BaMgGeSe4 (P4/nbm) | DFT (PBEsol) | reciprocal of the direction-averaged inverse hole effective mass 0.662 m0 | G$_H$ 11.48 GPa | VRH-averaged elastic modulus E 29.79 GPa | elastic stiffness constant C$_{11}$ 42.53 GPa | elastic stiffness constant C$_{12}$ 14.79 GPa
Lu$_3$AlC$_2$F$_4$ (Cm, no. 8) | r2SCAN+D3(BJ) (remark: doubtful) | reciprocal of the direction-averaged inverse hole effective mass 0.999 m0
LuCuO$_2$ (R-3m, no. 166) | DFT-LDA (remark: doubtful) | reciprocal of the direction-averaged inverse hole effective mass 1.304 m0
YGaO2Se (P4mm) | TM (remark: doubtful: the cell isn't fully relaxed) | reciprocal of the direction-averaged inverse hole effective mass 0.631 m0
Sr$_2$SnSe$_3$ (P-3m1, no. 164) | GLLB-SC | reciprocal of the direction-averaged inverse hole effective mass 0.634 m0
BaSbO$_3$ (P-1, no. 2) | r2SCAN meta-GGA (remark: doubtful) | reciprocal of the direction-averaged inverse hole effective mass 0.655 m0
MgCdZnTe$_3$ (Imm2, no. 44) | rev-vdW-DF2 | reciprocal of the direction-averaged inverse hole effective mass 0.253 m0
RbMg$_4$Sb$_3$ (R-3m, no. 166) | r2SCAN meta-GGA | reciprocal of the direction-averaged inverse hole effective mass 0.310 m0
Mg$_2$HgZn$_3$Se$_6$ (P3m1, no. 156) | TASK | reciprocal of the direction-averaged inverse hole effective mass 0.486 m0
Li$_2$PbGeS$_3$Se (Cm, no. 8) | r2SCAN meta-GGA (remark: doubtful) | reciprocal of the direction-averaged inverse hole effective mass 0.533 m0
HfSi$_3$C$_4$ (P-4m2, no. 115) | GFN1-xTB (tight binding) (remark: doubtful) | reciprocal of the direction-averaged inverse hole effective mass 1.714 m0
K$_3$RbPd$_2$H$_4$ (Amm2, no. 38) | r2SCAN meta-GGA | reciprocal of the direction-averaged inverse hole effective mass 1.302 m0 | maximum zone-centre phonon frequency ω$_{max}$ of the modelled cell 1691 1/cm | formation energy referenced to the I4/mmm phases of Rb$_2$PdH$_2$ and K$_2$PdH$_2$ 4.322 meV atom⁻¹
Ce$_3$SnO$_8$ (Pm-3m, no. 221) | optPBE-vdW | reciprocal of the direction-averaged inverse hole effective mass 2.385 m0 | maximum zone-centre phonon frequency ω$_{max}$ of the modelled cell 567.9 1/cm
RbKSe6At2 (R3) | r2SCAN meta-GGA | reciprocal of the direction-averaged inverse hole effective mass 4.371 m0
In2ZrCl6 (P-3m1) | r2SCAN+rVV10 | reciprocal of the direction-averaged inverse hole effective mass 0.890 m0
Ge2O3 (R-3) | r2SCAN meta-GGA | reciprocal of the direction-averaged inverse hole effective mass 0.684 m0
YLuNb$_2$O$_8$ (C2, no. 5) | DFT (PBEsol) | reciprocal of the direction-averaged inverse hole effective mass 1.763 m0 | G$_H$ 67.86 GPa | VRH-averaged elastic modulus E 178.2 GPa | maximum zone-centre phonon frequency ω$_{max}$ of the modelled cell 799.2 1/cm | formation energy referenced to the C2/c phases of YNbO$_4$ and LuNbO$_4$ 0.919 meV atom⁻¹ | Poisson's ratio (Voigt–Reuss–Hill average) 0.313
Sc2In2AlN5 (R-3m) | AM05 | reciprocal of the direction-averaged inverse hole effective mass 0.638 m0
AgCdVSO$_3$ (P1, no. 1) | DFT (PBEsol) | reciprocal of the direction-averaged inverse hole effective mass 1.484 m0
GaAl3Sb3As (Pm) | DFT-LDA | reciprocal of the direction-averaged inverse hole effective mass 0.130 m0 | G$_H$ 33.00 GPa | VRH-averaged elastic modulus E 83.72 GPa | Poisson's ratio (Voigt–Reuss–Hill average) 0.269 | Vickers hardness H$_V$ from an empirical formula 4.983 GPa
GaSiO3 (P-31m) | DFT (PBEsol) | reciprocal of the direction-averaged inverse hole effective mass 1.079 m0 | G$_H$ 73.15 GPa | VRH-averaged elastic modulus E 188.2 GPa | elastic stiffness constant C$_{11}$ 306.8 GPa | elastic stiffness constant C$_{12}$ 104.5 GPa
Rb$_2$NbSeBr$_4$Cl (I4mm, no. 107) | DFT (PBEsol) (remark: doubtful) | reciprocal of the direction-averaged inverse hole effective mass 1.243 m0
Sr2AlAsO6 (Fm-3m) | r2SCAN meta-GGA (remark: doubtful) | reciprocal of the direction-averaged inverse hole effective mass 0.968 m0
LaSc3O6 (R3) | DFT (PBEsol) (remark: doubtful) | reciprocal of the direction-averaged inverse hole effective mass 2.123 m0
Rb$_2$NaTlI$_4$ (P2/m, no. 10) | r2SCAN meta-GGA | reciprocal of the direction-averaged inverse hole effective mass 1.248 m0
AlPSiSe (P3m1, no. 156) | rev-vdW-DF2 | reciprocal of the direction-averaged inverse hole effective mass 0.379 m0 | G$_H$ 21.03 GPa | VRH-averaged elastic modulus E 52.39 GPa | elastic stiffness constant C$_{11}$ 125.5 GPa | elastic stiffness constant C$_{12}$ 27.60 GPa
Ti$_4$Pt$_4$Sn$_3$Si (P-43m, no. 215) | DFT (PBEsol) | reciprocal of the direction-averaged inverse hole effective mass 0.724 m0 | G$_H$ 64.22 GPa | VRH-averaged elastic modulus E 169.7 GPa | maximum zone-centre phonon frequency ω$_{max}$ of the modelled cell 318.2 1/cm | formation energy referenced to the F-43m phases of TiPtSn and TiPtSi 12.32 meV atom⁻¹ | Poisson's ratio (Voigt–Reuss–Hill average) 0.321
Cd$_6$TeS$_5$ (Cm, no. 8) | GLLB-SC (remark: doubtful) | reciprocal of the direction-averaged inverse hole effective mass 0.527 m0
ZrSn$_2$S$_6$ (R-3, no. 148) | r2SCAN meta-GGA | reciprocal of the direction-averaged inverse hole effective mass 0.731 m0
GaB$_3$N$_4$ (P-43m, no. 215) | r2SCAN+D3(BJ) | reciprocal of the direction-averaged inverse hole effective mass 0.653 m0 | formation energy referenced to the F-43m phases of GaN and BN 380.6 meV atom⁻¹
In5As4P (Imm2) | r2SCAN meta-GGA (remark: doubtful: the gap is so narrow that the bands may be inverted) | reciprocal of the direction-averaged inverse hole effective mass 0.059 m0
AlGa2PAs2 (I-4m2) | r2SCAN+D4 | reciprocal of the direction-averaged inverse hole effective mass 0.210 m0